Computed values

A nearest-neighbor S_O–Cu_i pair in baddeleyite-type HfO2 (charge 0, spin 1/2, on the O site with 3 Hf at a mean 2.08 Å, about C1 symmetry, nucleus: Hf with 7 O at 2.08 to 2.25 Å and 1 Cu at 2.84 Å, 2.84 Å from the atom with the most spin) was studied in DD-PBE0 on HSE06 geometries (remark: this charge is never the stable one), where its ∫(ρ↑ − ρ↓) dV over the atom's Voronoi cell equals 0.084 electrons.

As on Si's site next to Mg on Si's site in 4H-SiC (space group P63mc) (4H polytype, charge 0, spin 1/2, on the quasi-cubic site of Si and the quasi-cubic site of Si, about C1 symmetry, nucleus: Si with 4 C at 1.85 to 1.89 Å, 1.85 Å from the atom with the most spin, the higher in isotropic coupling's size of 2 such) was studied in HSE06, where its ∫(ρ↑ − ρ↓) dV over the atom's Voronoi cell equals 0.001 electrons, its spin-up minus spin-down s occupation in the atom's PAW sphere equals -0.003 electrons, its site-projected net spin of p character (PAW sphere) equals -0.008 electrons and its N_d↑ − N_d↓ in the atom's PAW sphere equals 0.010 electrons.

A nearest-neighbor Si_Hf–Sr_Hf pair in ZrHfO4 (space group Pc, No. 7) (polar orthorhombic phase, Hf and Zr in alternate (001) planes, charge -1, spin 1/2, about C1 symmetry, nucleus: Sr with 8 O at 2.35 to 2.93 Å, part of the defect, 4.54 Å from the atom with the most spin) was studied in DD-PBE0 on HSE06 geometries (remark: this charge is never the stable one), where its ∫(ρ↑ − ρ↓) dV over the atom's Voronoi cell equals 0.005 electrons.

Within HSE06, a nearest-neighbor Ag_Si–H_i pair in c-Si (charge 0, spin 1, about C3v symmetry, nucleus: Si with 4 Si at 2.34 to 2.36 Å, 5.81 Å from the atom with the most spin, mean of 3 alike) (remark: not fully relaxed) is found to have a ∫(ρ↑ − ρ↓) dV over the atom's Voronoi cell of 0.011 electrons, a spin-up minus spin-down s occupation in the atom's PAW sphere of 0.001 electrons and a site-projected net spin of p character (PAW sphere) of 0.004 electrons.